First-principles data

rhombohedral KAgN₂S₆ [R3m, rhombohedral]
functional: rev-vdW-DF2
remark: doubtful: it relaxed to a cell whose proportions differ from the given one's by over 8%
density of states within about 0.4 eV of the Fermi level: 0.427 states/eV per atom

tetragonal Y₄Zr₄PbSb₃ [I4mm, tetragonal]
functional: HSE06
density of states within about 0.4 eV of the Fermi level: 0.634 states/eV per atom
energy of mixing from YZrPb and YZrSb in the P4/nmm structure: -0.434 meV/atom

monoclinic Lu₆As₂PSb₃ [C2/m, monoclinic], on the lattice of La6As2PSb3
functional: HSE06
density of states within about 0.4 eV of the Fermi level: 0.059 states/eV per atom

monoclinic Pb₉Te₂Se [C2/m, monoclinic]
functional: HSE06
density of states within about 0.4 eV of the Fermi level: 0.435 states/eV per atom

MnFeCo6B4 [Amm2]
functional: r²SCAN
density of states within about 0.4 eV of the Fermi level: 0.487 states/eV per atom
spin polarisation near the Fermi level: -35.60 %
highest zone-centre vibration of the computed cell: 583.4 cm⁻¹
largest spin moment on one atom: 2.979 μB
energy of mixing from MnCo3B2 and FeCo3B2 in the Fmm2 structure: -5.392 meV/atom

triclinic WMoRuNi [P1̄, triclinic]
functional: r²SCAN
density of states within about 0.4 eV of the Fermi level: 0.596 states/eV per atom

monoclinic ordered AgInSe₀.₅S₁.₅ [Pm, monoclinic]
functional: LDA
density of states within about 0.4 eV of the Fermi level: 0.079 states/eV per atom

Cu2VTe2S2 [Cmm2]
functional: HSE06+D3(BJ)
density of states within about 0.4 eV of the Fermi level: 0.206 states/eV per atom
energy of mixing from Cu2VS4 and Cu2VTe4 in the P-42m structure: -46.84 meV/atom